Calculated properties

compound & space group & system & method & remark & net spin moment [Bohr magnetons per atom] \\
\hline
CrF3 & R-3c & - & r²SCAN+SOC & - & 0.75 \\
V4Fe5CoAl2 & I4/mmm & - & r2SCAN meta-GGA & doubtful & 0.25 \\
Ag$_{2}$FeBr$_{4}$ & Cmmm & - & r2SCAN meta-GGA & - & 0.57 \\
chalcopyrite AgFeSe2 & I-42d & - & DFT-LDA & - & 0.00 \\
GdScO$_{2}$ & R-3m & at 12 GPa & r2SCAN meta-GGA & - & 1.75 \\
MnAu$_{7}$ & I4/mmm & - & DFT (PBEsol) & - & 0.00 \\
Mn2As & P4/nmm & +1% uniaxial strain along [100] & HSE06 hybrid DFT & - & 2.95 \\
Mn$_{2}$Fe$_{2}$PdNi & P2/m & - & DFT-LDA & - & 0.02 \\
Ca$_{4}$Pt$_{2}$FeNiN$_{2}$ & I4/mmm & -1.6% biaxial strain in the (001) plane & r²SCAN+rVV10 & - & 0.24 \\
HfCo$_{2}$Cu & P4/mmm & on the lattice of HfRh2Cu & DFT (PBEsol) & - & 0.20 \\
V$_{2}$Mn$_{3}$Al & P4/mmm & - & AM05 & doubtful & 0.42 \\
MnV$_{3}$P$_{2}$ & I4mm & - & LAK & - & 0.68 \\
Ba$_{2}$RuGaO$_{6}$ & Fm-3m & - & rSCAN & not the ground state & 0.30 \\
FeNiP & P-62m & +3.6% shear strain between [11-20] and [0001] & DFT-LDA & - & 0.40 \\
CoV & Pm-3m & - & PBEsol+SOC & - & 0.93 \\
Zr$_{2}$CrN & R-3m & - & DFT-LDA & doubtful: it relaxed to a cell whose proportions differ from the given one's by over 8% & 0.17 \\